Calculated properties

HSE06 on r²SCAN+rVV10 geometries run on t-HfO2 (100) slab in vacuum (P42/nmc, 8 cation layers), indexed on a 3.6 × 3.6 × 5.2 Å cell, with 1 × (O replaced by NH) on each face per 37 Å² cell (remark: not checked against measurements; it may have no barrier to the lower form; rough, as the bare film leaves this phase; only metastable) finished: energy per O-to-NH exchange on the clean film by reaction with NH3 and loss of H2O (products minus reactants) = 1.728 eV
r²SCAN on r²SCAN+rVV10 geometries run on free-standing (100) slab of nonpolar orthorhombic (Pbcn) Hf0.5Zr0.5O2 with 6 cation layers, indexed on a 4.9 × 5.7 × 5.2 Å cell, Hf and Zr in alternate planes, with 1 × (O replaced by NH) on each face per 30 Å² cell (remark: not checked against measurements; the bare film is only metastable; it may have no barrier to the lower form; only metastable) finished: energy per O-to-NH exchange on the clean film by reaction with NH3 and loss of H2O (products minus reactants) = 1.167 eV
r²SCAN on r²SCAN+rVV10 geometries run on a free-standing (101) film of 12 cation layers cut from polar orthorhombic (Pca21) ZrO2, polar axis c, with 1 × (F⁻ added on the positive face and O replaced by F on the negative face) per 37 Å² cell (remark: not checked against measurements; rough, as the bare film leaves this phase) finished: ΔE_rxn per surface charge pair for bare slab + HF → modified slab + H2O = -3.196 eV